interstitial H near the interface of SiO2 on relaxed Si0.25Ge0.75(001), 0.4 Å into Si0.25Ge0.75 from interface 1, Si coordination 2 (charge +1) and 1 (charge -1) by TASK (remark: one site in one model; a metastable level in HSE06; its rebonding leaves an atom further out short of a bond; the same calculation in HSE06 missed its lab check) => transition level above valence band of Si0.25Ge0.75 (0/-1) 0.04 eV